Simulation summary

Calculations on C at the (11-23)[1-100] symmetric tilt grain boundary in hcp Ru (1.21 solute atoms/nm²) with RPBE (remark: the same calculation in r2SCAN missed its lab check) yield a strongest-binding-site segregation energy, relative to the most stable site in bulk Ru (negative if bound) of -1.07 eV.
With PBE0-D3(BJ)//ωB97X-D3(BJ), we obtain for the gas-phase ion-pair formation e⁻ + GaMe(NiPr2) → GaMe⁺ + NiPr2⁻ + e⁻ (remark: not checked against measurements) an Eth (thermochemical, 0 K) of 8.56 eV.
Calculations on one Kr atom in amorphous HfO2 (at one cell's bottleneck, centred 1.18 Å from the nearest atom of the undisturbed glass, closest contact Kr to O 2.43 Å) with r2SCAN+rVV10 (remark: not checked against measurements; a learned potential made the glass; bonds of the glass change; the gas only turns or shifts at the saddle; the barrier is only a lower bound for its path; a lower path may be missing) yield a permeation barrier (highest point on the lowest-barrier path through the glass, relative to the free gas) of 7.33 eV, a migration energy Em (deepest site to the peak of the lowest-barrier path across the glass) of 5.07 eV and a ZPVE contribution to the permeation energy barrier of 0.03 eV.
With transition-state theory on HSE06-D3(BJ)//r2SCAN+rVV10, we obtain for the reaction O-H* + Ru(acac)2(CO)2 → O-Ru(acac)(CO)2* + Hacac (Ru(acac)2(CO)2 = bis(acetylacetonato)dicarbonylruthenium) on Cu2O(100) model of the Cu native oxide, with 5.6 bridging OH sites per nm² (1.43 nm² supercell, gas pressure 10 Pa) (remark: r2SCAN+rVV10 missed its lab check on sticking probabilities; a higher saddle may lie on the way; an unconfirmed saddle; from a constrained structure, not a true saddle) a log10 of the site-normalised net rate (s⁻¹) at 150 °C, parallel reactions not considered of -3.9, a log10 of the site-normalised net rate (s⁻¹) at 250 °C, parallel reactions not considered of -3.4, a log10 of the site-normalised net rate (s⁻¹) at 350 °C, parallel reactions not considered of -3.4 and a log10 of the site-normalised net rate (s⁻¹) at 450 °C, parallel reactions not considered of -3.4.
Calculations on one H2 molecule in amorphous Si4O5N2 (at one cell's lowest site, centred 2.83 Å from the nearest atom of the undisturbed glass, closest contact H to O 2.67 Å) with r2SCAN on r2SCAN+rVV10 geometries (remark: not checked against measurements; a learned potential made the glass) yield an E(host + dissolved gas) − E(host) − E(free gas) of -0.03 eV.
With PBE0-D3(BJ), we obtain for the gas-phase reaction In(tBu)Cl2 → InCl2 + tBu an In-L bond length in the reactant (L = leaving ligand, bound through C) of 2.181 Å, a Wiberg-Mayer bond order to the leaving group (total) of 0.78, an inverse compliance constant of the breaking bond of 161 N/m, a net Bader charge on the leaving group in the reactant of -0.19 e and an electronic dissociation energy with fragments kept at their geometries in the reactant of 242 kJ/mol.
Calculations on substitutional ruthenium in diamond-cubic germanium with r2SCAN with HSE06 band edges (remark: an unsure finite-size correction; this method missed its lab check on levels) yield a zero-phonon energy for hole capture at a centre of charge -1 of 0.58 eV.
With r2SCAN+rVV10, we obtain for wurtzite AlN with Y on 33.3% of the cation sites (stress-free, one quasi-random Al32Y16N48 cell, uniform polarization reversal through the layered hexagonal structure) (remark: this method missed its lab check; real films switch at far lower fields) an intrinsic switching field from the maximum slope of the energy path, forward of 23.3 MV/cm and an ideal coercive field from the steepest point of the switching energy profile, backward of 25.3 MV/cm.
Calculations on an In atom (bonded to 5 O at 2.09 to 2.27 Å) in a-In2O3 (defect-free, melt-quenched sample 2) with LAK on r2SCAN geometries (remark: such values missed their lab check, which had only other elements; a learned potential made the glass) yield a C_Q(¹¹⁵In) of 127 MHz.
Calculations on an O atom (bonded to 3 In at 2.04 to 2.14 Å) in a-InGaZnO (In:Ga:Zn = 2:1:1) (defect-free, melt-quenched sample 3) with r²SCAN (remark: such values missed their lab check; a learned potential made the glass) yield a C_Q (e²qQ/h) of ¹⁷O of 4.21 MHz and a ηQ of 0.25.
With r2SCAN+rVV10 on r2SCAN geometries, we obtain for an extra Ru atom in amorphous Ta2O5 (charge +4, Fermi level at mid-gap, mean over cells' lowest sites) (remark: not checked against measurements; a learned potential made the glass) a formation energy in the Ru-rich limit (bulk Ru reference) of 1.33 eV and a solution energy with a gas-phase Ru atom as reference of -5.34 eV.
With r²SCAN, we obtain for Si3Ge (P-4m2) with Sb on 12.5% of the Ge sites (1.5×10²¹ cm⁻³) (ordered alloy, periodic array of neutral dopants, at the undoped r2SCAN lattice) (remark: the same calculation in HSE06 missed its lab check) a relative SOC correction to m_opt for the undoped host with rigid bands at the same electron concentration n of 0.0 %.
With PBEsol, we obtain for Mo self-diffusion along the coincidence interface of Mo(110) with TiN(001) (matched at 12:10 surface cells, rotated by 26.2°, TiN strained by -1.9% and -4.1%) (remark: the same calculation in r2SCAN missed its lab check; an idealized interface) an Arrhenius activation energy for diffusion along [-111], including any point-defect formation term of 2.20 eV, an Arrhenius activation energy for diffusion along [1-12], including any point-defect formation term of 2.20 eV and an activation energy in the easiest direction minus the bulk value of -2.03 eV.
With HSE06 on r2SCAN geometries, we obtain for an In atom (bonded to 6 O at 2.12 to 2.41 Å) in a-In-Zn-O (cation ratio In:Zn = 1:1) (defect-free, melt-quenched sample 3) (remark: such values missed their lab check, which had only other elements; a learned potential made the glass) a C_Q(¹¹⁵In) of 212 MHz.
With r2SCAN+rVV10, we obtain for 2-atom Pd cluster on the Ta(110) surface (lowest-energy isomer identified, without surface reaction) (remark: this method missed its lab check) an island binding energy per atom with respect to well-separated adatoms (> 0 if bound) of 0.01 eV, a ΔE for detaching one adatom to infinite separation on the surface of 0.01 eV and an Eb = (E_slab + n E_atom − E_cluster/slab)/n of 5.47 eV.
With PBE0-D3(BJ) on r2SCAN+rVV10 geometries, we obtain for the reaction Si-O + H2O → Si-OH + H-O of one molecule with one Si-O bond in amorphous SiO2 with one OH group per six Si atoms (Si36O75H6 model) (for one representative 1.61 Å Si–O bond, attacked Si coordinated by 4 O, leaving O by 2 Si, Si–O–Si angle 171°) (remark: barely checked against measurements; the glass is a bond-switching model; probably about 0.2 eV too low, to judge by coupled cluster on molecules) a transition-state energy relative to the gas-phase molecule and pristine glass of 1.25 eV and an ETS − E(lowest state of the molecule beside the bond) of 1.57 eV.